Simulation summary

## AcH2 (space group Fm-3m)
anisotropic Eliashberg theory in r2SCAN results
T_c (anisotropic Eliashberg, r2SCAN): 0.0 K

## orthorhombic PtErSi (space group Pnma)
r2SCAN meta-GGA results
spin polarization of the current (negative for minority spin): 0.0 %
smallest principal value of the plasma frequency tensor: 3.51 eV
intraband plasma frequency maximised over crystal directions: 5.17 eV
ρλ figure of merit: 16.5 10⁻¹⁶ Ω m²
best-axis ρλ product: 10.6 10⁻¹⁶ Ω m²
ρ × λ (worst-case axis): 23.3 10⁻¹⁶ Ω m²

## Rb2TeO3 (space group C2/m)
HSE06, of the electrons alone, at long wavelengths results
birefringence δ: 0.039
optical refractive index: 1.591

## hexagonal NaKTe (space group P63/mmc)
G0W0@r2SCAN (with r2SCAN's spin-orbit coupling added) results
computed lowest direct energy gap at the G0W0 level including spin–orbit interaction: 3.35 eV
computed difference between the direct and fundamental band gaps (G0W0+SOC): 0.00 eV

## β-W-type InNb3
r2SCAN meta-GGA results
net magnetic moment μ: 0.00 μB/atom

## orthorhombic platinum silicide (space group Pnma)
r2SCAN meta-GGA results
mass density: 12.29 g/cm^3
decomposition energy (negative if stable): -32 meV per atom
E_coh: 5.86 eV/atom
electronic density of states at the Fermi level N(E_F): 0.22 per eV per atom
measured: density 12.4 g/cm³ (300 K)

## cubic NiYbH3 (space group Pm-3m)
r2SCAN meta-GGA results
net magnetic moment μ: 0.00 μB/atom

## L10 AuCu (space group P4/mmm)
r2SCAN meta-GGA results
mass density: 14.89 g/cm^3
decomposition energy (negative if stable): -7 meV per atom
E_coh: 3.71 eV/atom
electronic density of states at the Fermi level N(E_F): 0.28 per eV per atom
measured: AuCu (tetra-auricupride, P4/mmm): density 15.03 g/cm³

## cubic LuAgCs2Cl6 (space group Fm-3m)
r2SCAN+rVV10 results
computed electronic band gap: 4.25 eV

## Zn3BeSe4 (space group P-43m)
r2SCAN+rVV10 results
net magnetic moment μ: 0.00 μB/atom

## orthorhombic rubidium lead bromide (RbPbBr3) (space group Cmcm)
r2SCAN+rVV10 results
E_form: -1.45 eV/atom

## tetragonal AuZr2H2 (space group I4/mmm), temperature: 300
PET-OMAD, anharmonic (SCPH) (on a structure that the potential relaxed and DFT didn't) results
minimum static SCPH frequency in the supercell at room temperature with a machine-learning interatomic potential: 25 cm-1
static ω of the softest cell-doubling phonon (T = 300 K, SCPH, ML potential): 41 cm-1
lattice anharmonicity σ from SCPH calculations at room temperature with a machine-learned force field: 0.61
vibrational free energy at room temperature from SCPH with a machine-learned potential: 52.3 meV per atom
dynamical stabilization temperature (SCPH, machine-learned potential): 0.0 K

## cubic YKCs2Cl6 (space group Fm-3m)
HSE06 hybrid DFT results
computed min. direct gap: 6.62 eV

## half-Heusler RhZrSb
r2SCAN+rVV10, harmonic results
maximum phonon frequency (r2SCAN): 250 cm-1
softest unstable phonon frequency calculated with the r2SCAN functional (negative, or 0 if there is none): 0 cm-1
r2SCAN wavenumber of the lowest Γ-point optical phonon (negative when imaginary): 187 cm-1
average vibrational frequency of Sb (r2SCAN): 153 cm-1
square root of the one-axis MSD of antimony atoms at 298 K from vdW-corrected r²SCAN: 0.064 angstrom

## monoclinic NbYCa2O6 (space group P21/c)
r2SCAN meta-GGA results
volume: 13.1 A^3/atom

## L21 AlPd2Sc
DFT (PBEsol) results
net magnetic moment μ: 0.00 μB/atom